Simulation summary

According to r²SCAN, interstitial Ir in beta-Si3N4 (net magnetization 1 μB (q = +2), 2 μB (q = +1)) has a mass-weighted displacement ΔQ between the charge states (+2/+1) of 1.83 amu^½ Å and a largest displacement of an atom between the charge states (+2/+1) of 0.20 Å. At the HSE06 ΔSCF on r2SCAN geometries level, an O atom (neighbours In at 2.03 Å (which has 5 O), In at 2.10 Å (6 O), In at 2.12 Å (6 O)) in amorphous indium gallium zinc oxide with an atomic ratio of In:Ga:Zn = 2:1:1 (pristine structure from quench run 6) (remark: not checked against measurements; a learned potential made the glass) shows a core-level O 1s binding-energy shift (relative to its element's mean in the defect-free film) of -0.58 eV. According to r2SCAN-D4//ωB97X-D3(BJ), the gas-phase dissociative ionization e⁻ + MgH(OEt) → MgH⁺ + OEt + 2 e⁻ (remark: not checked against measurements; a structure keeps a stray imaginary mode) has a thermochemical threshold energy at 0 K of 10.94 eV. According to r2SCAN+rVV10//rev-vdW-DF2, the reaction Mo(PhMe)2(g) + 14 H2O(g) → Mo(s) + 14 CO(g) + 22 H2(g) (remark: this method missed its lab check, putting depositions too far uphill) has an electronic reaction energy of 25.90 eV, a reaction free energy with each gas at 1 bar (200 °C) of 7.82 eV, a reaction free energy with each gas at 1 bar (300 °C) of 5.04 eV and a reaction free energy with each gas at 1 bar (400 °C) of 2.21 eV.